{"compound": "MgMn2SnO6", "space_group": "R3, no. 146", "method": "HSE06 hybrid DFT", "remark": "doubtful", "calculated largest eigenvalue gap in the neighborhood of the Fermi level [eV]": 1.252}
{"compound": "FeCoAl2", "space_group": "Fm-3m", "method": "PBEsol+SOC", "near-Fermi-level density of states (DOS, window half-width ≈ 0.2 eV) [states/eV per atom]": 0.914}
{"compound": "Cu3PS4", "space_group": "P-43m", "system": "neutral S-on-P antisite, 32-atom cell", "method": "r2SCAN meta-GGA", "near-Fermi-level density of states (DOS, window half-width ≈ 0.4 eV) [states/eV per atom]": 0.367}
{"compound": "K2NaNbO4 (100)", "space_group": "I-4, no. 82", "system": "t_film = 14.3 Å", "method": "BEEF-vdW", "calculated lowest direct band-gap energy E_dir [eV]": 2.936}
{"compound": "MnGaGe", "space_group": "P4/nmm, no. 129", "system": "aluminum atom occupying a gallium lattice site, 1 out of 8", "method": "r2SCAN+rVV10", "near-Fermi-level density of states (DOS, window half-width ≈ 0.4 eV) [states/eV per atom]": 0.431, "spin polarization ratio near the Fermi energy [%]": 19.01, "net spin magnetization integrated over the cell [μB]": 19.92, "maximum spin magnetic moment on a single atom [μB]": 2.840}
{"compound": "SrNiSi3 (100)", "space_group": "I4mm, no. 107", "system": "t_film = 10.4 Å", "method": "DFT (PBEsol)", "E_surf [J/m^2]": 1.09}
{"compound": "Ru4Ir4Ni (001)", "space_group": "I4/mmm, no. 139", "system": "t_film = 7.5 Å", "method": "DFT (PBEsol)", "near-Fermi-level density of states (DOS, window half-width ≈ 0.2 eV) [states/eV per atom]": 1.222}
{"compound": "Ca2PdAu", "space_group": "Cmmm, no. 65", "method": "HSE06 hybrid DFT", "near-Fermi-level density of states (DOS, window half-width ≈ 0.4 eV) [states/eV per atom]": 0.378, "Voigt–Reuss–Hill shear modulus [GPa]": 23.34, "Young's modulus (Voigt–Reuss–Hill average) [GPa]": 60.71, "elastic constant C11 [GPa]": 82.25, "elastic constant C12 [GPa]": 39.10, "elastic constant C13 [GPa]": 33.47}
{"compound": "Zr6GaBi2", "space_group": "P-62m", "system": "(10-10) surface, 19.9 Å film", "method": "DFT-LDA", "calculated band gap [eV]": 0.00}
{"compound": "Sc4AgZn2In", "space_group": "R-3m, no. 166", "system": "magnesium atom occupying a zinc lattice site, 1 out of 8", "method": "HSE12s", "near-Fermi-level density of states (DOS, window half-width ≈ 0.4 eV) [states/eV per atom]": 0.555}
{"compound": "MgHfZrPd", "space_group": "P4mm", "system": "(110) surface, 9.2 Å film", "method": "DFT (PBEsol)", "near-Fermi-level density of states (DOS, window half-width ≈ 0.2 eV) [states/eV per atom]": 0.812}
{"compound": "Sr2HfAlO6", "space_group": "Fm-3m, no. 225", "system": "neutral missing aluminum atom, simulation box of 40 atoms", "method": "r2SCAN-L", "near-Fermi-level density of states (DOS, window half-width ≈ 0.4 eV) [states/eV per atom]": 0.643}